Within r2SCAN, Mg2PdCu in P4/mmm is found to have a C11 of 157 GPa, a C12 of 30.5 GPa, a C13 of 81.4 GPa, a C33 of 107 GPa, a C44 of 63.4 GPa and a C66 of 15.2 GPa.

YRh2CuB in P4/mmm was studied in r2SCAN, where its C11 equals 324 GPa, its C12 equals 132 GPa, its C13 equals 88.1 GPa, its C33 equals 295 GPa, its C44 equals 8.8 GPa and its C66 equals 87.9 GPa.

Within r2SCAN+rVV10, LaMnSe3 in P21/c is found to have a C44 of 24.8 GPa, a C55 of 25.7 GPa, a C66 of 20.4 GPa, a C15 of -2.1 GPa, a C25 of -6.9 GPa and a C35 of -0.7 GPa.

Within r2SCAN, Zr3C2N in C2/c is found to have a C46 of 10.3 GPa.

Ba3Zn2Ga3 in C2/m was studied in r2SCAN, where its C11 equals 55.1 GPa, its C12 equals 18.2 GPa, its C13 equals 19.0 GPa, its C22 equals 83.3 GPa, its C23 equals 13.8 GPa and its C33 equals 49.8 GPa.

Within r2SCAN, YbClF in P4/nmm is found to have a C11 of 106 GPa, a C12 of 40.2 GPa, a C13 of 48.2 GPa, a C33 of 81.7 GPa, a C44 of 37.8 GPa and a C66 of 38.5 GPa.

Within r2SCAN, lanthanum oxycyanamide in P-3m1 is found to have a C11 of 159 GPa, a C12 of 74.8 GPa, a C13 of 75.7 GPa, a C33 of 174 GPa, a C44 of 5.1 GPa and a C14 of -1.8 GPa.

In2Sn2Bi in I4/mmm was studied in r2SCAN+rVV10, where its C11 equals 61.4 GPa, its C12 equals 42.4 GPa, its C13 equals 45.5 GPa, its C33 equals 47.4 GPa, its C44 equals 17.2 GPa and its C66 equals 3.1 GPa.

TaNb2Pt3 in Pmma was studied in r2SCAN, where its C11 equals 467 GPa, its C12 equals 123 GPa, its C13 equals 166 GPa, its C22 equals 484 GPa, its C23 equals 147 GPa and its C33 equals 456 GPa.

Within r2SCAN, beta-ditin pyrophosphate is found to have a C45 of -5.2 GPa, a C46 of -1.7 GPa and a C56 of -1.3 GPa.

dicobalt diphosphate in P21/c was studied in r2SCAN+U, where its C44 equals 70.2 GPa, its C55 equals 75.7 GPa, its C66 equals 73.9 GPa, its C15 equals 10.8 GPa, its C25 equals 4.5 GPa and its C35 equals 17.4 GPa.

PdPt9Ga2 in P4/mmm was studied in r2SCAN, where its C11 equals 296 GPa, its C12 equals 216 GPa, its C13 equals 212 GPa, its C33 equals 313 GPa, its C44 equals 67.7 GPa and its C66 equals 81.8 GPa.

CaAg in Cmcm was studied in r2SCAN, where its C11 equals 43.3 GPa, its C12 equals 31.0 GPa, its C13 equals 30.6 GPa, its C22 equals 53.9 GPa, its C23 equals 36.1 GPa and its C33 equals 60.1 GPa.

Within r2SCAN, CoPt6Al in P4/mmm is found to have a C11 of 334 GPa, a C12 of 203 GPa, a C13 of 201 GPa, a C33 of 336 GPa, a C44 of 110 GPa and a C66 of 110 GPa.

Within r2SCAN+rVV10, WMoTeSe2S in P3m1 is found to have a C11 of 186 GPa, a C12 of 47.9 GPa, a C13 of 11.5 GPa, a C33 of 50.4 GPa, a C44 of 16.3 GPa and a C14 of -0.1 GPa.

Within r2SCAN, Ca3W3N5 in P-1 is found to have a C44 of 51.9 GPa, a C55 of 62.5 GPa, a C66 of 44.8 GPa, a C14 of -14.3 GPa, a C15 of -1.4 GPa and a C16 of 12.4 GPa.

Within r2SCAN, Sc2Mn2C3 in C2/m is found to have a C11 of 251 GPa, a C12 of 81.2 GPa, a C13 of 81.3 GPa, a C22 of 278 GPa, a C23 of 110 GPa and a C33 of 317 GPa.

Within r2SCAN+U, Ca2FeMoO6 in P21/c is found to have a C44 of 86.8 GPa, a C55 of 67.4 GPa, a C66 of 58.2 GPa, a C15 of 15.7 GPa, a C25 of 0.7 GPa and a C35 of 4.4 GPa.

GdPd3As2 in C2/m was studied in r2SCAN, where its C44 equals 51.2 GPa, its C55 equals 40.7 GPa, its C66 equals 37.9 GPa, its C15 equals 5.2 GPa, its C25 equals 6.5 GPa and its C35 equals -6.7 GPa.

Sr3La3ScSe8 in R-3m was studied in r2SCAN+rVV10, where its C11 equals 94.5 GPa, its C12 equals 29.9 GPa, its C13 equals 38.8 GPa, its C33 equals 77.1 GPa, its C44 equals 41.2 GPa and its C14 equals -16.3 GPa.

Within r2SCAN, Zr4CoPt in P4/mcc is found to have a C11 of 169 GPa, a C12 of 132 GPa, a C13 of 64.5 GPa, a C33 of 181 GPa, a C44 of 33.5 GPa and a C66 of 25.3 GPa.

Pt7InB2 in C222 was studied in r2SCAN, where its C11 equals 312 GPa, its C12 equals 174 GPa, its C13 equals 229 GPa, its C22 equals 316 GPa, its C23 equals 174 GPa and its C33 equals 314 GPa.

Ag2CdSnSe3S in Cm was studied in r2SCAN+rVV10, where its C44 equals 14.5 GPa, its C55 equals 17.1 GPa, its C66 equals 5.9 GPa, its C15 equals 0.5 GPa, its C25 equals 1.5 GPa and its C35 equals 1.2 GPa.

Within r2SCAN+U, SrCoP2O7 in P21/c is found to have a C44 of 34.6 GPa, a C55 of 46.5 GPa, a C66 of 49.2 GPa, a C15 of -13.8 GPa, a C25 of -11.7 GPa and a C35 of -0.2 GPa.